[DFT-PBEsol] rhombohedral InGa2B2N5 [R3m, no. 160], at 1.5 GPa: calculated energy band gap = 1.0 eV
[DFT (LDA)] trigonal Zn2STe [P3m1, no. 156], +1.5% uniaxial strain along [0001] (remark: doubtful: the gap is so narrow that the bands may be crossed or inverted): calculated energy band gap = 0.0 eV [lab value: unstrained ZnS0.5Te0.5 (alloy): band gap 2.36 eV]